DFT results

PBE predicts that WOs [Pmma, #51] (spin polarisation off) has a formation energy from the elements of 0.09 eV atom⁻¹.

r²SCAN+U predicts that VOBr [Pmmn, #59] has a net spin moment of 0.00 μ_B/atom.

PBE gives CeRh₃ [Pm3̄m, #221] a formation energy from the elements of -0.61 eV atom⁻¹.

r2SCAN predicts that SrRuOF4 [C2/c] has a volume of 15.7 Å³ per atom.